WVS₄ [No. 187], on the lattice of WMoS4; rev-vdW-DF2; mean distance to the nearest neighbour: 2.386 Å; mean distance from the V site to its 6 nearest neighbours: 2.356 Å